Computed values

| compound | case | functional | remark | result |
|---|---|---|---|---|
| bare TiN(100) | MoCl5 adsorbed on a full inhibitor layer of isopropanol (bound by iPrOH → C3H7O* + ½ H2; 5.0 per nm²), less one molecule per cell,, 1.78 nm² cell | rev-vdW-DF2//r2SCAN+rVV10 | not checked against measurements | molecular adsorption energy (negative if bound) -2.82 eV |
| bare W(110) | reaction [C4H9S]* + TaCl5 → Cl* + [C4H9S]TaCl4 at a full inhibitor layer of butanethiol (bound by BuSH → C4H9S* + ½ H2; 6.1 per nm²), less one molecule per cell,, 1.48 nm² cell, gas at 10 Pa | transition-state theory on optB88-vdW//r2SCAN+rVV10 | not checked against measurements; from a constrained structure, not a true saddle; other bonds change too; the adsorbed precursor is ionized, so this holds only at about one per cell; the reference layer relaxed to a lower form; the top may be a constrained point on the way into the layer; with estimated vibrations | base-10 logarithm of the per-site net rate in s⁻¹ at 250 °C, assuming no competing reactions -5.7; base-10 logarithm of the per-site net rate in s⁻¹ at 400 °C, assuming no competing reactions -3.3; base-10 logarithm of the per-site net rate in s⁻¹ at 550 °C, assuming no competing reactions -2.2 |
| amorphous Si3N4 with 4.3×10¹⁴ cm⁻² NH2 and 4.3×10¹⁴ cm⁻² NH | reaction [C9H21NO3Si]H* + HfCl4 → [C9H21NO3Si]HfCl3* + HCl at a full inhibitor layer of (3-aminopropyl)triethoxysilane (bound by APTES → SiC9H22NO3* + H*; 1.7 per nm²), supercell area of 1.16 nm² | rev-vdW-DF2//r2SCAN+rVV10 | not checked against measurements; from a constrained structure, not a true saddle; its edge-sharing tetrahedra may be unusually reactive; one patch of a glass that a learned potential made; the products lie above the transition state; the reference layer relaxed to a lower form; the slab has a lower form | apparent activation energy relative to the separated reactants -0.01 eV |
| amorphous SiO2 with 4.1 OH per nm² | reaction [C8H17O3P]H* + Ru(EtCp)2 → [C8H17O3P]Ru(EtCp)* + EtCpH (Ru(EtCp)2 = bis(ethylcyclopentadienyl)ruthenium) at a full inhibitor layer of octylphosphonic acid (bound by OctPO3H2 + OH* → PC8H18O3* + H2O; 4.1 per nm²), less one molecule per cell,, 1.45 nm² cell | rev-vdW-DF2//r2SCAN+rVV10 | not checked against measurements; a higher saddle may lie on the way; from a constrained structure, not a true saddle; one patch of a glass that a learned potential made; the reference layer relaxed to a lower form; the slab has a lower form | apparent activation energy relative to the separated reactants 2.43 eV; energy barrier with respect to the adsorbed state 3.12 eV |
| monoclinic HfO2(001) after amination to coverages of 3.8 nm⁻² bridging NH2 and 3.8 nm⁻² bridging OH | reaction N-H* + MoO2Cl2 → N-MoO2Cl* + HCl at a full inhibitor layer of aniline (bound by aniline + NH2* → C6H6N* + NH3; 3.8 per nm²), less one molecule per cell,, 10 Pa gas pressure, 1.06 nm² cell | transition-state theory on optB88-vdW//r2SCAN+rVV10 | not checked against measurements; an unconfirmed saddle; the slab has a lower form; with estimated vibrations | Arrhenius activation energy at 400 °C, relative to the adsorbed state 0.92 eV; log10 of the rate constant from the adsorbed state in s⁻¹ at 400 °C 6.3; log10 of the reverse rate constant in s⁻¹ at 400 °C 9.0; log10 of the fraction of impinging molecules that react at 400 °C -2.1 |
| clean copper (111) surface | reaction C12H28NSi* + H2 → SiMe2(nOct)(NMe2) + H* at a full inhibitor layer of (dimethylamino)dimethyl(octyl)silane (bound by SiMe2(nOct)(NMe2) → SiC12H28N* + ½ H2; 1.3 per nm²), 10 Pa gas pressure, 1.48 nm² cell | transition-state theory on optB88-vdW//r2SCAN+rVV10 | r2SCAN+rVV10 missed its lab check on layers' densities and losses | Arrhenius activation energy of the gaseous product's desorption step, 250 °C 1.74 eV; log10 of the desorption rate constant of the gaseous product in s⁻¹ at 250 °C 3.4 |
| clean cobalt (0001) surface | tricarbonyl(trimethylenemethane)ruthenium adsorbed on a full inhibitor layer of butylphosphonic acid (bound by BuPO3H2 → PC4H10O3* + ½ H2; 5.4 per nm²), less one molecule per cell,, 10 Pa gas pressure, 1.47 nm² cell | transition-state theory on optB88-vdW//r2SCAN+rVV10 | not checked against measurements; with estimated vibrations | log10 of the equilibrium site occupancy (fraction of sites) by the intact molecule at 250 °C, neglecting reactions -6.2 |
| bare cubic TaN(100), distorted | reaction Ru(EtCp)(dmpd) → C14H19Ru* + H* (by C-H scission, on the surface's metal atoms; Ru(EtCp)(dmpd) = (2,4-dimethylpentadienyl)(ethylcyclopentadienyl)ruthenium), 1.54 nm² cell, gas at 10 Pa | transition-state theory on rev-vdW-DF2//r2SCAN+rVV10 | this method missed its lab check on sticking probabilities; a higher saddle may lie on the way; a structure isn't fully relaxed; its electronic state is in doubt; other bonds change too; the ideal slab's distortion is peculiar to this cell | log10 of the reverse rate constant in s⁻¹ at 250 °C 5.1; log10 of the fraction of impinging molecules that react at 250 °C 0.0 |
| amorphous Al2O3 with 7.2 OH per 100 Å² of surface | reaction O-[C3H9Si]* + InCp → O-In* + [C3H9Si]C5H5 (InCp = (cyclopentadienyl)indium) at a full inhibitor layer of (dimethylamino)trimethylsilane (bound by SiMe3(NMe2) + H* → SiC3H9* + C2H7N; 2.7 per nm²), less one molecule per cell,, supercell area of 1.11 nm² | optB88-vdW//r2SCAN+rVV10 | not checked against measurements; one patch of a glass that a learned potential made; the slab has a lower form | apparent activation energy relative to the separated reactants 1.39 eV; energy barrier with respect to the adsorbed state 2.43 eV; reaction energy before product desorption, relative to the separated reactants 0.79 eV; reaction energy from the separated reactants to the separated products 1.75 eV |
| a-MoO3 with 4.1 OH/nm² (Mo native oxide model) | reaction O-H* + MoO2Cl2 → O-MoO2Cl* + HCl at a full inhibitor layer of pyridine (bound by pyridine → C5H4N* + H*; 2.0 per nm²), supercell area of 1.46 nm² | HSE06-D3(BJ)//r2SCAN+rVV10 | not checked against measurements; one patch of a glass that a learned potential made | reaction energy before product desorption, relative to the separated reactants -0.75 eV |
| bare Ru(0001) | reaction C3H7O* + H2 → iPrOH + H* at a full inhibitor layer of isopropanol (bound by iPrOH → C3H7O* + ½ H2; 3.8 per nm²), 1.57 nm² cell | r2SCAN+rVV10 | this method missed its lab check on layers' densities and losses; a lower path may exist; the adsorbed molecule has a nearly broken bond | energy barrier with respect to the adsorbed state 0.67 eV |
| Cu2O(100) with 5.6 bridging OH per nm² (a model of copper's native oxide), carrying the product of Ru(cymene)(chd) → C16H21Ru* + H* (by C-H scission, and then H2O leaves to the gas, taking the surface's OH with it) | H2 adsorbed, 10 Pa gas pressure, 1.43 nm² cell | transition-state theory on rev-vdW-DF2//r2SCAN+rVV10 | not checked against measurements; the precursor's own reaction is doubtful | log10 of the equilibrium site occupancy (fraction of sites) by the intact molecule at 250 °C, neglecting reactions -8.3 |